Calculated properties

Formula  Space group  System  Functional  Result
rhombohedral FePd  #166  (11-20) slab, film 8.0 angstroms in thickness  DFT (PBEsol)  mean nearest-neighbour distance 2.530 Å; z_max − z_min of the slab's atomic positions 6.715 Å; closest atom–atom distance 2.413 Å
monoclinic TiWAl6  #12  (0 1 0) slab, film 5.7 angstroms in thickness  DFT (PBE)  mean nearest-neighbour distance 2.667 Å; z_max − z_min of the slab's atomic positions 3.945 Å; closest atom–atom distance 2.594 Å
rhombohedral GaTe  #160  atomically thin sheet, 3-layer-thick film  PBE+D3(BJ)  mean nearest-neighbour distance 2.564 Å; distance between the outermost atomic planes 21.59 Å; mean interlayer distance 8.291 Å
beta-FeB  -  (0 0 1) slab, film 7.9 angstroms in thickness  DFT (PBEsol)  mean nearest-neighbour distance 1.910 Å; z_max − z_min of the slab's atomic positions 6.938 Å; closest atom–atom distance 1.678 Å
trigonal AgIn2  #164  (10-11) slab, film 10.7 angstroms in thickness  DFT (PBE)  mean nearest-neighbour distance 2.886 Å; z_max − z_min of the slab's atomic positions 10.34 Å; closest atom–atom distance 2.814 Å
cubic TaNiSi  #216  (1 1 0) slab, film 7.9 angstroms in thickness  DFT (PBEsol)  mean nearest-neighbour distance 2.371 Å; z_max − z_min of the slab's atomic positions 6.190 Å; closest atom–atom distance 2.300 Å
hexagonal FeGe  -  (10-10) slab, film 5.7 angstroms in thickness  DFT (PBE)  mean nearest-neighbour distance 2.421 Å; z_max − z_min of the slab's atomic positions 4.351 Å; closest atom–atom distance 2.386 Å
hexagonal LiCuS  #194  (11-20) slab, film 7.8 angstroms in thickness  r2SCAN meta-GGA  mean nearest-neighbour distance 2.279 Å; z_max − z_min of the slab's atomic positions 6.611 Å; closest atom–atom distance 2.155 Å
Ruddlesden-Popper Ba2PbO4  -  (0 0 1) slab, film 19.9 angstroms in thickness  DFT (PBEsol)  mean nearest-neighbour distance 2.289 Å; z_max − z_min of the slab's atomic positions 17.46 Å; closest atom–atom distance 2.121 Å
trigonal ScGaAlN3  #156  (11-20) slab, film 4.6 angstroms in thickness  DFT (PBE)  mean nearest-neighbour distance 1.983 Å; z_max − z_min of the slab's atomic positions 3.200 Å; closest atom–atom distance 1.916 Å
tetragonal ordered Ge0.5Si0.5O2  #113  (1 0 0) slab, film 6.5 angstroms in thickness  DFT (PBE)  mean nearest-neighbour distance 1.774 Å; z_max − z_min of the slab's atomic positions 6.267 Å; closest atom–atom distance 1.711 Å
cubic AgCd  #221  (1 1 0) slab, film 11.7 angstroms in thickness  DFT (PBEsol)  mean nearest-neighbour distance 2.858 Å; z_max − z_min of the slab's atomic positions 9.629 Å; closest atom–atom distance 2.840 Å
trigonal CdBeSeTe  #156  (11-20) slab, film 6.2 angstroms in thickness  DFT (PBE)  mean nearest-neighbour distance 2.349 Å; z_max − z_min of the slab's atomic positions 4.583 Å; closest atom–atom distance 2.138 Å
3R-WS2  -  atomically thin sheet, 2-layer-thick film  PBE+D3(BJ)  mean nearest-neighbour distance 2.409 Å; distance between the outermost atomic planes 9.221 Å; mean interlayer distance 6.069 Å
orthorhombic ZrGeO4  #65  (1 0 0) slab, film 9.8 angstroms in thickness  DFT (PBEsol)  mean nearest-neighbour distance 1.907 Å; z_max − z_min of the slab's atomic positions 9.150 Å; closest atom–atom distance 1.798 Å
B2 MgAu  #221  (1 1 0) slab, film 9.2 angstroms in thickness  DFT (PBEsol)  mean nearest-neighbour distance 2.784 Å; z_max − z_min of the slab's atomic positions 6.984 Å; closest atom–atom distance 2.751 Å